First-principles data

## SnInTe (space group R-3m, No. 166)
r2SCAN+D3(BJ) results
mean atomic volume: 36.0 Å³/atom